N diffusion along the coincidence interface of W(001) with TiN(001), matched at 8:9 surface cells, rotated by 45°, TiN strained by -0.2% and -0.2%
functional: RPBE
remark: the same calculation in r2SCAN missed its lab check; an idealized interface; metastable, as the host can rebuild around the defect
E$_{segr}$ vs the solute in its ground-state site in bulk W (<0 = bound): -3.15 eV

C segregated to the Σ17 (530)[001] symmetrical tilt grain boundary in body-centered cubic W, 1.14 solute atoms per nm²
functional: RPBE
remark: the same calculation in r2SCAN missed its lab check
E$_{seg}$ at the most stable site (reference: most stable site in bulk W, negative = bound): -2.51 eV